r2SCAN+rVV10 predicts that the etch step (*O)2SiF2 + CHF3(g) → (*O)SiF3 + *OCHF2 (CHF3 breaking the Si-O back bond; once the site has reacted with 1 HF) on noncrystalline SiO2 surface with 4.1 OH per 100 Å² (attack on the 1.61 Å bond of the Si with pre-reaction bonds to F (1.57, 1.58 Å) and O (1.60, 1.61 Å), in a cell of 1.45 nm²) (remark: one patch of a glass that a learned potential made; one site of one small amorphous model; the saddle may be that of another motion; the surface is metastable, as it has a lower form) has a Si-F distance at the transition state (a bond that the reaction forms) of 1.68 Å, a O-C distance at the transition state (a bond that the reaction forms) of 2.47 Å, a scissile F–C bond length in the transition structure of 2.43 Å and a scissile Si–O bond length in the transition structure of 1.71 Å.